Compound & Symmetry & Theory & Result \\
\hline
Ni2RhGa3 & P4/mmm & r2SCAN & imaginary dielectric function ε$_2$ (interband only) at 3 eV 11; imaginary dielectric function ε$_2$ (interband only) at 5 eV 9.8 \\
YPd$_4$Au$_8$ & I4/mmm & r2SCAN & imaginary dielectric function ε$_2$ (interband only) at 0.5 eV 78; imaginary dielectric function ε$_2$ (interband only) at 0.75 eV 46; imaginary dielectric function ε$_2$ (interband only) at 1 eV 32; imaginary dielectric function ε$_2$ (interband only) at 1.25 eV 22; imaginary dielectric function ε$_2$ (interband only) at 1.5 eV 18; imaginary dielectric function ε$_2$ (interband only) at 2 eV 17 \\
RhCuGa$_4$ & I4$_1$/amd & r2SCAN & imaginary dielectric function ε$_2$ (interband only) at 3 eV 13; imaginary dielectric function ε$_2$ (interband only) at 5 eV 4.7 \\
Ca$_2$Y$_3$Te$_6$ & C2/m & r2SCAN+rVV10 & imaginary dielectric function ε$_2$ (interband only) at 3 eV 8.1; imaginary dielectric function ε$_2$ (interband only) at 5 eV 9.0 \\
Ca$_2$LaGa$_4$ & Immm & r2SCAN & imaginary dielectric function ε$_2$ (interband only) at 3 eV 9.8; imaginary dielectric function ε$_2$ (interband only) at 5 eV 7.8 \\
La2Pd4AuSi3 & P-4m2 & r2SCAN & imaginary dielectric function ε$_2$ (interband only) at 3 eV 7.5; imaginary dielectric function ε$_2$ (interband only) at 5 eV 7.0 \\
Au$_7$Ge & Fm$\bar{3}$m & r2SCAN & imaginary dielectric function ε$_2$ (interband only) at 3 eV 9.6; imaginary dielectric function ε$_2$ (interband only) at 5 eV 5.1 \\
Zn$_6$Al & P4/nbm & r2SCAN & imaginary dielectric function ε$_2$ (interband only) at 3 eV 5.2; imaginary dielectric function ε$_2$ (interband only) at 5 eV 1.3 \\
Sr$_2$PdPtN & P4/mmm & r2SCAN & imaginary dielectric function ε$_2$ (interband only) at 3 eV 8.2; imaginary dielectric function ε$_2$ (interband only) at 5 eV 3.1 \\
NiRu$_2$Ir$_3$ & P2$_1$/m & r2SCAN & imaginary dielectric function ε$_2$ (interband only) at 0.5 eV 231; imaginary dielectric function ε$_2$ (interband only) at 0.75 eV 161; imaginary dielectric function ε$_2$ (interband only) at 1 eV 122; imaginary dielectric function ε$_2$ (interband only) at 1.25 eV 82; imaginary dielectric function ε$_2$ (interband only) at 1.5 eV 61; imaginary dielectric function ε$_2$ (interband only) at 2 eV 42 \\
ScZr2NiIr2Al3 & Amm2 & r2SCAN & imaginary dielectric function ε$_2$ (interband only) at 3 eV 16; imaginary dielectric function ε$_2$ (interband only) at 5 eV 9.5 \\
MgCuZn$_3$ & Cmcm & r2SCAN & imaginary dielectric function ε$_2$ (interband only) at 3 eV 8.1; imaginary dielectric function ε$_2$ (interband only) at 5 eV 3.2 \\
Nb$_5$Sn & Cmmm & r2SCAN & imaginary dielectric function ε$_2$ (interband only) at 0.5 eV 80; imaginary dielectric function ε$_2$ (interband only) at 0.75 eV 62; imaginary dielectric function ε$_2$ (interband only) at 1 eV 48; imaginary dielectric function ε$_2$ (interband only) at 1.25 eV 40; imaginary dielectric function ε$_2$ (interband only) at 1.5 eV 37; imaginary dielectric function ε$_2$ (interband only) at 2 eV 25 \\
Y$_2$Pt$_6$Si & C2/m & r2SCAN & imaginary dielectric function ε$_2$ (interband only) at 0.5 eV 64; imaginary dielectric function ε$_2$ (interband only) at 0.75 eV 39; imaginary dielectric function ε$_2$ (interband only) at 1 eV 26; imaginary dielectric function ε$_2$ (interband only) at 1.25 eV 31; imaginary dielectric function ε$_2$ (interband only) at 1.5 eV 32; imaginary dielectric function ε$_2$ (interband only) at 2 eV 23 \\
Zr3PtC & Cmcm & r2SCAN & imaginary dielectric function ε$_2$ (interband only) at 0.5 eV 63; imaginary dielectric function ε$_2$ (interband only) at 0.75 eV 50; imaginary dielectric function ε$_2$ (interband only) at 1 eV 34; imaginary dielectric function ε$_2$ (interband only) at 1.25 eV 32; imaginary dielectric function ε$_2$ (interband only) at 1.5 eV 27; imaginary dielectric function ε$_2$ (interband only) at 2 eV 19 \\
Y$_3$Mg$_2$Au$_3$Sn & Amm2 & r2SCAN & imaginary dielectric function ε$_2$ (interband only) at 0.5 eV 54; imaginary dielectric function ε$_2$ (interband only) at 0.75 eV 33; imaginary dielectric function ε$_2$ (interband only) at 1 eV 29; imaginary dielectric function ε$_2$ (interband only) at 1.25 eV 28; imaginary dielectric function ε$_2$ (interband only) at 1.5 eV 29; imaginary dielectric function ε$_2$ (interband only) at 2 eV 19 \\
Sr$_2$Cu$_5$Al$_5$ & Pmmm & r2SCAN & imaginary dielectric function ε$_2$ (interband only) at 0.5 eV 85; imaginary dielectric function ε$_2$ (interband only) at 0.75 eV 31; imaginary dielectric function ε$_2$ (interband only) at 1 eV 12; imaginary dielectric function ε$_2$ (interband only) at 1.25 eV 14; imaginary dielectric function ε$_2$ (interband only) at 1.5 eV 18; imaginary dielectric function ε$_2$ (interband only) at 2 eV 20 \\
Y$_2$Pd$_5$Sn$_2$ & P4/mmm & r2SCAN & imaginary dielectric function ε$_2$ (interband only) at 0.5 eV 33; imaginary dielectric function ε$_2$ (interband only) at 0.75 eV 33; imaginary dielectric function ε$_2$ (interband only) at 1 eV 30; imaginary dielectric function ε$_2$ (interband only) at 1.25 eV 38; imaginary dielectric function ε$_2$ (interband only) at 1.5 eV 35; imaginary dielectric function ε$_2$ (interband only) at 2 eV 16 \\
Sc$_2$Ni$_5$B$_4$ & C2 & r2SCAN & imaginary dielectric function ε$_2$ (interband only) at 3 eV 11; imaginary dielectric function ε$_2$ (interband only) at 5 eV 8.4 \\
Th$_7$Ni$_3$ & P6$_3$mc & r2SCAN & imaginary dielectric function ε$_2$ (interband only) at 3 eV 13; imaginary dielectric function ε$_2$ (interband only) at 5 eV 7.3 \\
Y$_3$Ni$_3$Zn & Cmcm & r2SCAN & imaginary dielectric function ε$_2$ (interband only) at 0.5 eV 74; imaginary dielectric function ε$_2$ (interband only) at 0.75 eV 49; imaginary dielectric function ε$_2$ (interband only) at 1 eV 41; imaginary dielectric function ε$_2$ (interband only) at 1.25 eV 32; imaginary dielectric function ε$_2$ (interband only) at 1.5 eV 21; imaginary dielectric function ε$_2$ (interband only) at 2 eV 18 \\
BaNiIrZn & R3m & r2SCAN & imaginary dielectric function ε$_2$ (interband only) at 3 eV 13; imaginary dielectric function ε$_2$ (interband only) at 5 eV 3.5 \\
Sc$_3$Ni$_4$As$_4$ & Immm & r2SCAN & imaginary dielectric function ε$_2$ (interband only) at 3 eV 14; imaginary dielectric function ε$_2$ (interband only) at 5 eV 9.6 \\
CaRhAs$_2$ & Pnma & r2SCAN & imaginary dielectric function ε$_2$ (interband only) at 0.5 eV 20; imaginary dielectric function ε$_2$ (interband only) at 0.75 eV 15; imaginary dielectric function ε$_2$ (interband only) at 1 eV 23; imaginary dielectric function ε$_2$ (interband only) at 1.25 eV 20; imaginary dielectric function ε$_2$ (interband only) at 1.5 eV 14; imaginary dielectric function ε$_2$ (interband only) at 2 eV 15 \\